PBEsol run on orthorhombic La2Ti2O7 (Cmc2_1), -1.2% axial strain in the [010] direction finished: electron band mass = 1.40 m₀